compound  space group  functional  result
hexagonal YGaO3  P63cm  Boltzmann equation in the hybrid HSE06  relative coherence contribution to the lattice thermal conductivity at 300 K (BTE, HSE06) 7.84 %; lattice thermal conductivity anisotropy ratio κ_max/κ_min at 300 K (BTE, HSE06) 1.53; lattice thermal conductivity along the least conductive direction at 300 K (BTE, HSE06) 8.79 W/m-K; HSE06-BTE average phonon linewidth normalized by frequency at 300 K 2.99 %; HSE06 lattice thermal conductivity κ_lat at 300 K, averaged over x, y and z 10.35 W/m-K
BaAg2SnS4  I222  crystal optics for second-harmonic generation (r2SCAN+rVV10's bands, shifted to HSE06's gap)  shortest phase-matched second-harmonic wavelength 1015 nm; Δn at 1550 nm 0.215
CuAl3As2Se2  P-4m2  HSE06 with spin-orbit coupling where it matters, over all directions  conduction-band effective mass 0.42 m₀
CoNiSi4  R-3m  PBEsol, Reuss's bound at 300 K  PBEsol-calculated K_Reuss at 300 K 173.6 GPa